RPA@r2SCAN gives Sn2AsS (R-3m) (remark: doubtful: it includes the strain energy of another functional's geometry) an E_f of -0.2 eV per atom.

PBEsol predicts that V2Sr3O6 (I4/mmm) (remark: doubtful) has an E_f of -2.7 eV per atom.